HSE06 predicts that C interstitial near SiO$_2$ on polar-face 4H-SiC (4.5 Å into amorphous SiO$_2$ from interface 2 (C face, (000-1), of 4H-SiC), bonded to 1 O + 1 Si at charge +2 and to 1 O + 2 Si at charge -2) (remark: one site in one model) has a net spin moment (charge state -1) of 1 μB, a length of the C atom's shortest bond, to O (charge state -1) of 1.173 Å, an intrinsic atomic orbital (IAO) charge of the C atom (charge state -1) of -0.06 e and a largest Hirshfeld spin of one atom, on C (charge state -1) of 0.49 μB.